DFT (r2SCAN) gives Ba(N3)Cl [P21/m] a wave-like tunneling fraction of the lattice thermal conductivity at 300 K calculated with r2SCAN of 12 %, a ratio of maximum to minimum directional lattice thermal conductivity at 300 K from the Boltzmann transport equation with the r2SCAN functional of 1.65, a lattice thermal conductivity along the least conductive direction at 300 K (BTE, r2SCAN) of 1.38 W/m·K, an average frequency-normalised phonon broadening at 300 K at the r2SCAN level of 5.7 %, a max. principal κL (300 K, BTE, r2SCAN) of 2.28 W/m·K and a mean free path above which phonons carry half of the heat at 300 K (Boltzmann transport, r²SCAN) of 13.0 nm.